crystal & space group & system & functional & remark & formation energy [eV/atom] \\
\hline
Ta2WAl & P4/mmm & - & RPA@r2SCAN & - & -0.12 \\
PtCoRuNb & Pmmm, no. 47 & - & HSE06 hybrid DFT & doubtful: it includes the strain energy of another functional's geometry & -0.32 \\
BiPbSnSbO4Cl2 & Cm, no. 8 & 2 + 2 superlattice & r2SCAN meta-GGA & - & -1.43 \\
La2SrBaN2O2 & R3m, no. 160 & 1 + 1 superlattice & AM05 & doubtful: it includes the strain energy of another functional's geometry & -2.11 \\
AgK2F5 & P4/mmm, no. 123 & - & r2SCAN meta-GGA & - & -2.12 \\
IrSrO3 & Cmcm, no. 63 & - & OFR2 & doubtful: it includes the strain energy of another functional's geometry & -1.75 \\
SnGaPtBaGe & Amm2, no. 38 & 2 + 2 superlattice & r2SCAN+SOC & doubtful: it includes the strain energy of another functional's geometry & -0.70 \\
Al2PtPdY4 & Pmm2, no. 25 & 2 + 2 superlattice & r2SCAN meta-GGA & - & -0.80 \\